DFT results

Mg2AsN3 (Cmc21), (001) surface by DFT-r2SCAN (remark: may be polar) => surface formation energy 1.79 J/m²
trigonal Li2LaScCd2Sb4 (P-3m1), temperature: 300, bands: hse06 by Boltzmann transport with scattering in proportion to the density of states (r2SCAN's bands fitted to HSE06's, with spin-orbit coupling) => Seebeck coefficient α (no doping, 300 K, 1/τ ∝ DOS) 213 uV/K